Calculations on cubic LiCa2Al [Fm-3m] with r²SCAN yield a formation enthalpy of -0.17 eV/atom.

With r²SCAN+D4, we obtain for orthorhombic GeH3Br [Cmc2_1] a formation enthalpy of -0.13 eV/atom.

Calculations on CeOs2Ir2B4 [P42] with PBE yield a formation enthalpy of -0.49 eV/atom.

With r²SCAN+rVV10, we obtain for tetragonal CoMnMoO6 [P4_2nm] a formation enthalpy of -1.92 eV/atom.